Calculated properties

formula  symmetry  case  method  remark  electron effective mass [mₑ]
orthorhombic ordered In0.2Al0.8N  Imm2  -  GGA-PBEsol  -  0.28
rhombohedral SrGa2H6  R3m  -  r2SCAN+D3(BJ)  -  0.59
rhombohedral Cd4SSeTe2  R3m  -  r2SCAN+rVV10  -  0.09
tetragonal Cs2BaCl4  I4/mmm  -  DFT-LDA  -  0.44
tetragonal CsMgAs  P4/nmm  -  LMBJ  -  0.41
rhombohedral CaLaBiTe  R3m  -  r²SCAN  -  0.30
trigonal ordered Mg0.5Zn0.5Se  P3m1  -  GGA-PBEsol  -  0.13
rosiaite-type calcium metaantimonate  -  biaxially strained by -3% in the (0001) plane  rev-vdW-DF2  -  0.41
monoclinic BaSnS2  Pm  -  PBEsol+D3  -  0.28
orthorhombic SrLuAgS3  Cmcm  -  GGA-PBEsol  -  0.65
AgGaSTe  I212121  -  GGA-PBEsol  -  0.08
tetragonal Y2GeMoO8  I-4  -  GGA-PBEsol  -  2.61
CaPbCdO2I2  Cm  -  r²SCAN  -  0.67
cubic Cs2KRhH6  Fm-3m  -  r²SCAN  -  0.80
rhombohedral calcium hexafluoroplumbate  R-3  -  PBEsol+D3(BJ)  -  0.62
tetragonal Ca2ZnWO6  I4/m  -  HISS+SOC  doubtful  2.13
monoclinic Rb2TlInTe2  Pm  -  PBEsol+D3(BJ)  -  0.57
tetragonal Ca4AsSbO  I4mm  -  v2-sregTM  -  0.27
ScGe2SbS5  Cm  -  r²SCAN  -  0.38
cubic LiRbHgTe  F-43m  -  GGA-PBEsol  -  0.34
trigonal SrCa2As2  P-3m1  -  DFT-LDA  -  0.65
Na4CaSb2  R-3m  -  r²SCAN  -  0.13
rhombohedral NaYSeTe  R3m  -  DFT-LDA  -  0.48
tetragonal hafnium germanate  I41/amd  -  mTASK  -  0.52
trigonal RbPbSbCl6  P312  -  r²SCAN  -  0.81
orthorhombic KLi2Bi  Pmmn  -  HSE  -  0.15
monoclinic Li4Sr3SnPbN6  Cm  -  r²SCAN  -  0.26
rhombohedral In2Sb2S3Se3  R3m  -  TM  -  0.27
rhombohedral InRhF6  R-3  -  HSE  -  1.31
monoclinic In2Ga2Se3Te  Cm  -  TASK  -  0.18
trigonal Mg3HgS2Te2  P3m1  -  r²SCAN  -  0.17
orthorhombic GaBNAs  Amm2  -  AK13  -  0.61